{"compound": "(101̄1)-oriented Al₂SeS surface", "space_group": "P3m1, no. 156", "method": "r2SCAN+rVV10", "remark": "perhaps lowered by a distortion", "specific surface energy [J m-2]": 0.20}
{"compound": "Mn₃SnP₄O₁₆", "space_group": "Pm, no. 6", "method": "r2SCAN+U", "incompressibility [GPa]": 45}
{"compound": "(211)-oriented InLa₂Ge₂ surface", "space_group": "P4/mbm, no. 127", "method": "r2SCAN+rVV10", "work function φ [eV]": 3.45}
{"compound": "HfTa3Si2", "space_group": "Fmm2", "method": "r²SCAN", "net magnetic moment μ [μB per atom]": 0.00}
{"compound": "NiMgP₂O₇", "space_group": "C2, no. 5", "method": "r2SCAN+U", "lowest Γ-point optical vibrational wavenumber [cm⁻¹]": 96}
{"compound": "Cu₂SiSe₂S", "space_group": "Cmc2₁, no. 36", "method": "Boltzmann equation in r2SCAN", "wave-like tunneling fraction of the lattice thermal conductivity at 300 K from the Boltzmann transport equation with r2SCAN [%]": 2.56, "κ_L,max/κ_L,min at 300 K (r2SCAN, BTE)": 1.18, "r2SCAN BTE phonon thermal conductivity κ_ph in the direction of poorest heat conduction at 300 K [W/(m·K)]": 3.99, "mean phonon Γ/ω (r2SCAN, 300 K) [%]": 3.3, "average lattice thermal conductivity at 300 K from the Boltzmann transport equation with r2SCAN [W/(m·K)]": 4.23}
{"compound": "ScYSrTe₄", "space_group": "P2/m, no. 10", "method": "r²SCAN", "incompressibility [GPa]": 34}
{"compound": "La₃SiTe₂", "space_group": "Fddd, no. 70", "method": "r²SCAN", "plasma energy ħω_p (r2SCAN) [eV]": 2.95, "r2SCAN resistivity of a square wire of width 8 nm at 300 K [uOhm cm]": 54.6, "electrical resistivity due to phonon scattering at 77 K, calculated with Ziman's formula and the r2SCAN functional [uOhm cm]": 6.03, "τ_Drude (300 K, r2SCAN) [fs]": 16.4, "phonon-limited temperature coefficient of resistivity α (300 K) [% per K]": 0.356, "resistivity anisotropy ρ_max/ρ_min (r2SCAN)": 1.08}
{"compound": "CaMgS2", "space_group": "R-3m", "method": "AMSET without the carriers' screening of phonons (r2SCAN's bands fitted to HSE06's, with spin-orbit coupling)", "μ_e (AMSET, 900 K) [cm²/(V s)]": 9, "maximum n-type power factor at 900 K (AMSET) [μW/(cm K²)]": 10.7, "Seebeck coefficient calculated with AMSET at 900 K and an electron concentration of 10¹⁹ cm⁻³ [μV/K]": -437, "peak n-type ZT at 900 K with an assumed lattice thermal conductivity": 0.59, "electron mobility μ_e at 900 K along the second-highest-mobility axis (AMSET) [cm²/(V s)]": 9, "polar optical phonon scattering rate of electrons in the pure crystal at 900 K [per ps]": 428.6}
{"compound": "Ni8P3", "space_group": "R-3c", "method": "r2SCAN+rVV10", "net magnetic moment μ [μB per atom]": 0.00}
{"compound": "LiTiO(AsO₄) (lithium titanyl arsenate)", "space_group": "Pnma, no. 62", "method": "HSE06", "net magnetic moment μ [μB per atom]": 0.00}
{"compound": "(112̄0)-oriented hexagonal close-packed zirconium surface", "method": "r²SCAN", "specific surface energy [J m-2]": 1.76, "measured": "Zr (α (hcp), P63/mmc): mean surface energy 1.9 J/m²"}
{"compound": "YAlO3", "space_group": "Pnma", "method": "PBE0", "net magnetic moment μ [μB per atom]": 0.00}
{"compound": "ScO (scandium monoxide)", "space_group": "Pmmn, no. 59", "method": "anisotropic Eliashberg theory in r2SCAN", "anisotropic Migdal–Eliashberg critical temperature T_c (r²SCAN, SOC-corrected where applicable) [K]": 0.0}
{"compound": "Sn₂CaSb₂", "space_group": "R3̄m, no. 166", "method": "r2SCAN+rVV10", "incompressibility [GPa]": 43}
{"compound": "Al₃RhLi", "space_group": "Cmcm, no. 63", "method": "r2SCAN+rVV10", "shear modulus [GPa]": 65, "modulus of elasticity in tension [GPa]": 165}